Simulation summary

Formula & System & Functional & Remark & Result \\
\hline
amorphous Al2O3 film surface with an areal OH density of 7.2/nm² & reaction O-H* + MoCp2H2 → O-MoH2(C5H5)* + CpH (MoCp2H2 = bis(cyclopentadienyl)dihydridomolybdenum) at a full inhibitor layer of (dimethylamino)trimethylsilane (bound by SiMe3(NMe2) + H* → SiC3H9* + C2H7N; 2.7 per nm²), surface cell area 1.11 nm², p = 10 Pa & transition-state theory on HSE06-D3(BJ)//r²SCAN+rVV10 & not checked against measurements; from a constrained structure, not a true saddle; one patch of a glass that a learned potential made; the final products' energy is unknown; the slab has a lower form; with estimated vibrations & log₁₀ of the net reaction rate per surface site (s⁻¹) at 150 °C, side reactions ignored -48.9; log₁₀ of the net reaction rate per surface site (s⁻¹) at 250 °C, side reactions ignored -39.7; log₁₀ of the net reaction rate per surface site (s⁻¹) at 350 °C, side reactions ignored -33.5 \\
Mo(110) (clean surface) & reaction MoO2Cl2 → MoOCl2* + O* at a full inhibitor layer of butylphosphonic acid (bound by BuPO3H2 → PC4H10O3* + ½ H2; 5.9 per nm²), surface cell area 1.54 nm², p = 10 Pa & transition-state theory on optB88-vdW//r²SCAN+rVV10 & not checked against measurements; a structure isn't fully relaxed; from a constrained structure, not a true saddle; its electronic state is in doubt; the adsorbed precursor is ionized, so this holds only at about one per cell; the final products' energy is unknown; the inhibitors move aside, over an unknown barrier; with estimated vibrations & log₁₀ of the net reaction rate per surface site (s⁻¹) at 250 °C, side reactions ignored -49.1; log₁₀ of the net reaction rate per surface site (s⁻¹) at 400 °C, side reactions ignored -38.4; log₁₀ of the net reaction rate per surface site (s⁻¹) at 550 °C, side reactions ignored -31.6 \\